DFT results

| Crystal | Space group | Theory | Result |
|---|---|---|---|
| SnAg₂BaSe₄ | I222, no. 23 | DFT-PBE | formation energy -0.74 eV/atom |
| WNb₃O₈ | Cmmm, no. 65 | AM05 | density of states within about 0.4 eV of the Fermi level 0.464 states/eV per atom |